Calculated properties

GGA-PBEsol run on Ga3ZnCa, (100) film, thickness ~8 Å, Eu replacing the outermost Ca atoms finished: mean nearest-neighbour (NN) spacing = 2.673 Å, thickness between the outermost atoms = 6.612 Å, separation between a replacement atom and the closest atom in the rest of the thin film = 3.166 Å
SG4 run on PdMgCa, (100) film, thickness ~14 Å, Sn replacing the outermost Mg atoms (remark: doubtful) finished: density of electronic states g(E) within roughly 0.2 eV on either side of the Fermi level = 0.469 states/eV per atom
HSE06 hybrid DFT run on Cu2AgCo3 (P3m1) finished: calculated electronic band gap = 0.00 eV
GGA-PBEsol run on Cu2BaP2 (Cmme), substitutional Te impurity at the P site (4-fold site), 1-in-12 replacement (remark: doubtful: it relaxed to a cell whose proportions differ from the given one's by over 8%) finished: energy of substitution = 0.47 eV
DFT-LDA run on Ge3SSeTe (Cm), (010) surface, 9.9 Å film (remark: doubtful: it includes the strain energy of another functional's geometry) finished: surface energy σ = 0.46 J/m²
BLYP run on Ca2Ag4Al5 (Fmmm), Sn substituting for Al (site 3 of 3), 1 in 15 finished: density of electronic states g(E) within roughly 0.4 eV on either side of the Fermi level = 0.340 states/eV per atom
HSE06 hybrid DFT run on (11-20)-oriented AlHf4C2Se surface (P-6m2), thickness t = 6.6 Å finished: calculated electronic band gap = 0.00 eV
r2SCAN meta-GGA run on AuMgBa2 (R3m) finished: density of electronic states g(E) within roughly 0.2 eV on either side of the Fermi level = 0.875 states/eV per atom, average electron speed at the Fermi level = 3.613 10⁵ m/s
HSE06 hybrid DFT run on (11-20)-oriented Bi2Rb3Cs3 surface (P3m1), thickness t = 12.9 Å finished: calculated electronic band gap = 0.32 eV
GGA-PBEsol run on (010)-oriented NiCoSi2 surface (Pmc21), thickness t = 5.8 Å finished: surface energy σ = 3.31 J/m²
r2SCAN meta-GGA run on WCo2Pt (I-4m2), neutral Co vacancy (site 2 of 2), 36-atom cell, from the pure elements finished: defect formation enthalpy ΔHf = 1.89 eV
vdW-DF2 run on In7P2As2Sb3 (I-4m2), substitutional Bi impurity at the Sb site (site 1 of 2), 1-in-6 replacement finished: calculated E_gap (HOMO-LUMO) = 0.000 eV
GGA-PBEsol run on (110)-oriented Ga2NiCa surface (Cmcm), thickness t = 7.4 Å finished: work function φ = 3.98 eV
HSEsol run on TiNb5 (Cmmm), (100) surface, 4.6 Å film (remark: doubtful: it includes the strain energy of another functional's geometry) finished: surface energy σ = 2.35 J/m²
optB88-vdW run on Al3Rh4Ti (P4/mmm), neutral Al-site vacancy (site 3 of 3), simulation box of 32 atoms finished: density of electronic states g(E) within roughly 0.4 eV on either side of the Fermi level = 0.396 states/eV per atom
r2SCAN meta-GGA run on (010)-oriented Fr2N2Br surface (C2/m), thickness t = 5.0 Å finished: mean nearest-neighbour (NN) spacing = 2.442 Å, distance between the top and bottom atomic planes of the slab = 2.825 Å, shortest interatomic distance = 1.167 Å
BEEF-vdW run on Sn2AsTe (P-3m1), neutral Sn vacancy (next to 6 As), 36-atom cell finished: density of electronic states g(E) within roughly 0.4 eV on either side of the Fermi level = 0.456 states/eV per atom
r2SCAN meta-GGA run on GeSi15 (R3), neutral Si-site vacancy (site 1 of 7), simulation box of 32 atoms finished: average displacement of first-nearest-neighbor atoms away from the defect site = -0.376 Å, largest displacement of a host atom = 1.111 Å
GAM run on (001)-oriented ZrScGe surface (P4/nmm), thickness t = 22.5 Å finished: work function φ = 3.14 eV
DFT-LDA run on (110)-oriented ZnCoY2 surface (Fm-3m), thickness t = 7.2 Å finished: work function φ = 3.55 eV
r2SCAN+rVV10 run on (11-20)-oriented InCu2LaO4 surface (P-3m1), thickness t = 5.4 Å finished: E_vac − E_CBM = 3.39 eV
PET-OMat-S (machine-learned potential) run on Mo3Ta3C4 (P4mm) (remark: without LO-TO splitting) finished: highest optical phonon frequency at Γ = 666 cm^-1
GGA-PBEsol run on (100)-oriented RbFr4Br5 surface (Immm), thickness t = 10.2 Å finished: surface energy σ = 0.17 J/m²
PBEsol+DMFT run on Ni4CoFe11 (C2/m) finished: largest persistent d-electron local moment in the paramagnet = 2.122 Bohr magnetons, maximum equal-time d-shell moment = 2.526 Bohr magnetons
PBEsol+SOC run on V2FeS4 (C2/m) (remark: doubtful: it includes the strain energy of another functional's geometry) finished: ΔE_mix vs. C2/m V3S4 and C2/m Fe3S4 = 24.50 meV atom⁻¹
PBEsol+SOC run on Co3Fe2Mn3 (Pmm2) (remark: doubtful) finished: density of electronic states g(E) within roughly 0.4 eV on either side of the Fermi level = 1.296 states/eV per atom, largest local spin magnetic moment μ_spin = 1.189 Bohr magnetons, largest magnitude of the atomic orbital moment μL = 0.030 Bohr magnetons
HSE12s run on (001)-oriented Zn6Cu5 surface (Immm), thickness t = 11.3 Å finished: density of electronic states g(E) within roughly 0.2 eV on either side of the Fermi level = 0.234 states/eV per atom
r2SCAN meta-GGA run on SiSn (P-3m1), (10-10) surface, 14.7 Å film, hydrogen-capped finished: E_vac − E_CBM = 3.73 eV
HSE06 hybrid DFT run on ScBaO3 (Pm-3m), substitutional In impurity at the Sc site, 1-in-8 replacement finished: energy of substitution = 5.50 eV
r2SCAN meta-GGA run on HfTlS2Cl (P21/m) finished: average volume per atom = 26.6 Å³/atom
HSE06 hybrid DFT run on (110)-oriented Pd2ScY surface (Fm-3m), thickness t = 4.8 Å finished: calculated electronic band gap = 0.00 eV
r2SCAN+D3(BJ) run on Ga2In4Te3Se3 (Cm), sheet, 1-layer (remark: doubtful) finished: E_vac − E_CBM = 3.97 eV